Calculated properties

WC predicts that nickeline (nickel arsenide) has a DOS near E_F (about ±0.2 eV) of 0.571 states/eV per atom and a mean carrier speed at the Fermi energy of 5.463 10⁵ m/s. BEEF-vdW predicts that Zr₃SSe₂Te₃ (P3m1) (with the lattice vectors of Pt₃SSe₂Te₃) has a DOS near E_F (about ±0.2 eV) of 0.246 states/eV per atom. r2SCAN predicts that InNiMg₅ (P4/mmm) (under biaxial strain of +1.5% in the (001) plane, other dimensions fixed) has a DOS near E_F (about ±0.2 eV) of 0.385 states/eV per atom, an E_strained − E_unstrained of 3.034 meV atom⁻¹ and a mean in-plane stress (negative in compression) of 1.637 GPa. PBEsol+D3(BJ) predicts that AgBaCl₆ (R-3m) has a DOS near E_F (about ±0.2 eV) of 0.450 states/eV per atom.